{"compound": "MnGeN2", "space_group": "P3m1", "method": "PBE", "remark": "not the ground state", "cell length a [Å]": 3.043, "c-axis lattice parameter [Å]": 5.635, "ρ [g/cc]": 5.718, "nearest-neighbor distance averaged over all atoms [Å]": 1.919, "shortest center-to-vertex distance in the N coordination polyhedron [Å]": 1.907, "maximum distance from N to its first-shell neighbors [Å]": 2.120, "observed": "MnGeN2 (MgGeN2 type, orthorhombic, Pna21): density = 5.15 g/cm³ (hydrostatic displacement in CCl4)"}
{"compound": "InGa3O6", "space_group": "R32", "method": "PBE", "mean atomic volume [A^3/atom]": 10.8}